At the r²SCAN+rVV10 level, the etch step (*O)3SiF + H2O(g) + H2O(g) → (*O)2SiF(OH) + *OH + H2O(g) (H2O breaking the Si-O back bond, with a second H2O as the proton's relay) on hydroxylated α-cristobalite SiO$_2$(101) (4.9 OH/nm², single silanols) (simulation box with 1.63 nm² in-plane area) (remark: this method missed its lab check on barriers) shows an E$_{act}$ (adsorbed reactants → TS) of 1.35 eV, a ΔE‡ measured from the separated reactants of 0.10 eV and a backward barrier from the surface-bound products of 0.33 eV.
According to HSE06 (relaxed in HSE06), oxygen vacancy in amorphous indium–zinc oxide (In:Zn atomic ratio 1:1) (structure 2, 162 atoms per cell) (remark: a learned potential made the glass; not checked against measurements) has an activation energy for long-range migration out of the deepest trap site, charge +2 of 1.27 eV.
According to r²SCAN with half a core hole, an O atom (neighbours Ga at 1.83 Å (which has 4 O), Zn at 2.08 Å (4 O), In at 2.18 Å (6 O), In at 2.35 Å (6 O)) in amorphous 3:1:2 indium-gallium-zinc oxide (lower-energy rearrangement of defect-free quenched sample 2, with a broadening of 1 eV, photon energies calibrated to the peak measured for ZnO) (remark: such values missed their lab check; a learned potential made the glass) has an E$_{onset}$ (O K-edge, σ = 0.25 Mb) of 532.13 eV, a center of mass of the O K-edge XAS spectrum between 528 and 548 eV of 538.45 eV, a 1st peak energy in O K-XANES (of 3 peaks) of 534.7 eV, an E$_{peak}$ (O K-edge XAS, 2nd of 3 peaks) of 537.0 eV and an energy of the 3rd of 3 absorption maxima at the oxygen K edge of 538.7 eV.
At the LAK ΔSCF on r²SCAN geometries level, an In atom (neighbours O at 1.98, 2.05, 2.06, 2.25 and 2.32 Å; nearest metal Zn at 2.91 Å) in amorphous InGaZnO$_4$ quenched at 3 K/ps (defect-free, melt-quenched sample 3) (remark: not checked against measurements; a learned potential made the glass) shows a ΔE$_B$(In 3d) with respect to the pristine-film In average of -0.35 eV.
According to ωB97X-D3(BJ), gaseous PH2(NCO)⁻ (doublet, in loosely held pieces, anion of: (isocyanato)phosphine) has a Hirshfeld charge q(P) of -0.14 e, a Hirshfeld atomic charge of each H of -0.03 e, a P Hirshfeld spin population of 0.78 and a Hirshfeld spin population on each H atom of 0.03.
At the r²SCAN on r²SCAN+rVV10 geometries level, a surface Si atom (bonded to 3 Si, and to N of the adsorbate; 0.2 Å below the adsorbate-free surface's top heavy atom) beside the adsorbed product of the step Hf(NEtMe)4 → Hf(NEtMe)3* + NEtMe* on bare Si(100) in the p(2×2) buckled-dimer reconstruction (areal coverage of 0.85 per square nanometer) (remark: the product may have lower forms) shows a Bader effective charge of silicon in the ground state of 0.87 e and a Bader charge of Si with the core hole (hole charge included) of -0.25 e.
According to r²SCAN + spin-orbit coupling, orthorhombic intermetallic LuNiAl$_4$ (Cmcm) (r2SCAN cell and atomic positions, with b > c > a) has a ballistic-limit conductance per cross-sectional area, current crossing the (001) plane of 0.492 ×10¹⁵ S/m², a ballistic-limit conductance per cross-sectional area, current crossing the (100) plane of 0.550 ×10¹⁵ S/m², a ballistic-limit conductance per cross-sectional area, current crossing the (010) plane of 0.284 ×10¹⁵ S/m², a ballistic-limit conductance per cross-sectional area, current crossing the (110) plane of 0.537 ×10¹⁵ S/m², a ballistic-limit conductance per cross-sectional area, current crossing the (101) plane of 0.545 ×10¹⁵ S/m² and a ballistic-limit conductance per cross-sectional area, current crossing the (011) plane of 0.461 ×10¹⁵ S/m².
According to B2GP-PLYP-D3(BJ)//ωB97X-D3(BJ), gaseous NEtMe (name: ethylmethylaminyl radical) (remark: not checked against measurements; spin-contaminated) has a vertical ionization potential of 9.42 eV.